DFT results

- Ti6IrPd in Pm-3, Ag substituting for Ir, 1 in 4: optB88-vdW average DOS within approximately ±0.4 eV of the Fermi level 1.379 states/eV per atom
- YScO2 in R-3m, (11-20) surface, 10.6 Å film: DFT-r2SCAN surface energy γ 1.16 J/m²
- Ru2Ni in Cmcm, (001) surface, 10.5 Å film: DFT-r2SCAN WF 5.10 eV
- LiLuSTe in P3m1: DFT-r2SCAN harmonic average of the effective mass of holes over crystal directions 0.365 m₀
- Hf4InSn in No. 124: DFT-PBEsol formation energy -0.21 eV/atom
- Sc3Zn2Ga in No. 164, zirconium incorporated on the scandium sublattice (Zr_Sc) (8-fold site), 1 out of 18: r²SCAN+D3(BJ) average DOS within approximately ±0.4 eV of the Fermi level 0.623 states/eV per atom
- BaAg2F12 in No. 115: r²SCAN+D3(BJ) formation energy -1.51 eV/atom
- AuCu6Sn5 in No. 187, manganese incorporated on the copper sublattice (Mn_Cu) (site 1 of 3), 1 out of 18: DFT (LDA) average DOS within approximately ±0.4 eV of the Fermi level 0.409 states/eV per atom, spin polarization around the Fermi energy -9.32 %, total spin magnetic moment of the cell 3.077 μ_B, largest local spin magnetic moment μ_spin 2.843 μ_B